First-principles data

## Cu4ZrTe4 in I-42m
r2SCAN meta-GGA results
V/N: 25 Å³ per atom